monoclinic Co<sub>5</sub>Fe<sub>2</sub>NiPd<sub>4</sub> (Cm, No. 8) / DFT-r2SCAN (remark: doubtful: it includes the strain energy of another functional's geometry) / excess enthalpy over a mechanical mixture of C2/m Fe<sub>2</sub>Co<sub>5</sub>Ni<sub>5</sub> and C2/m Fe<sub>2</sub>Co<sub>5</sub>Pd<sub>5</sub> 14.31 meV per atom